{"formula": "amorphous InGaZnO4 (cooled at 3 K/ps)", "case": "In atom (bonded to 6 O at 2.04 to 2.43 Å), defect-free, quenched sample 5", "xc": "r2SCAN meta-GGA", "remark": "such values missed their lab check, which had only other elements; a learned potential made the glass", "¹¹⁵In quadrupole coupling C_Q (eQV_zz/h) [MHz]": -288, "EFG tensor asymmetry": 0.34}
{"formula": "SiH4/O-terminated TiN(111), O filling the next N layer, one in three O bearing H", "case": "1.08 intact molecules per nm²", "xc": "vdW-DF2", "remark": "not checked against measurements; an idealized termination", "binding energy to the surface (negative if bound) [eV]": -0.32}